DFT results

Calculations on orthorhombic GeHf₃C₃Sn (space group Pmm2) with SCAN yield a computed Eg of 0.00 eV.
Calculations on LaPt2Al2 (space group P4/mmm) (on the lattice of LaPt2Zn2) with HISS yield a computed Eg of 0.00 eV.
With PBEsol, we obtain for hexagonal LiNbO₂ (space group P6₃/mmc) ([112̄0] axis strained uniaxially by -1%) a computed Eg of 1.60 eV.
With M06-SX, we obtain for two-layer pseudowollastonite (CaSiO₃) (space group C2/c) a computed Eg of 6.79 eV.
With r2SCAN, we obtain for chalcopyrite MgSiP₂ ([001] axis strained uniaxially by -0.75%) a computed Eg of 1.57 eV. Experimentally, unstrained MgSiP2 (chalcopyrite, I-42d) has a band gap of 2.03 eV (298 K, pseudodirect, E perpendicular to c, photoconductivity).
With r2SCANh, we obtain for tetragonal Ga₃AsSb₂ (space group P4̄m2) a computed Eg of 0.77 eV.
Calculations on rhombohedral Ga₃VO₇ (space group R3m) (under biaxial strain of +2% in the (112̄0) plane, other dimensions fixed) with mTASK yield a computed Eg of 4.22 eV.
With HSE06, we obtain for Sr3Sc2Au2O5Se2 (space group I4/mmm) a computed Eg of 1.44 eV.
Calculations on tetragonal Hf₂WPd (space group P4/mmm) ([110] axis strained by +4.5%, remaining dimensions unchanged) with LDA yield a computed Eg of 0.00 eV.
With HSE06+D3, we obtain for rhombohedral Ga₂SnI₆ (space group R3) a computed Eg of 2.67 eV.
With HSE06, we obtain for CrNiO3 (space group R-3) (remark: doubtful) a computed Eg of 1.91 eV.
Calculations on D03 Fe₃Si with HISS yield a computed Eg of 0.00 eV. Experimentally, it has a band gap of 0 eV (metallic, no gap).